DFT results

We ran r2SCAN+rVV10 on the reaction MoOCl3* + H2 → MoHOCl2* + HCl on hydroxylated monoclinic ZrO₂(1̄11), with 4.5 bridging OH per nm², carrying the product of O-H* + MoOCl₄ → O-MoOCl₃* + HCl (1.33 nm² of surface per supercell) and found that its Bader charge of the reacting Mo atom at the transition state is 2.48 e and its Bader charge of the reacting Cl atom at the transition state is -0.40 e.